Computed values

- zinc-blende InP (space group F-43m), C on P's site next to C on P's site, charge +1, spin 1/2, about Cs symmetry, nucleus: P with 4 In at 2.54 to 2.60 Å, 2.56 Å from the atom with the most spin, mean of 2 alike: HSE06 hybrid DFT (remark: this charge is never the stable one; the isotropic part lacks core polarization) isotropic ³¹P hyperfine coupling constant 71.6 MHz, axial hyperfine parameter b of phosphorus-31 (with A∥ = a + 2b) 15.1 MHz
- zinc-blende GaP (space group F-43m), vacant Ga site next to a substitutional S impurity at the P site, charge -1, spin 1/2, about Cs symmetry, nucleus: P with 3 Ga at 2.33 to 2.37 Å, with the most spin, mean of 2 alike: HSE06 hybrid DFT (remark: the isotropic part lacks core polarization) isotropic ³¹P hyperfine coupling constant 485 MHz, axial hyperfine parameter b of phosphorus-31 (with A∥ = a + 2b) 114 MHz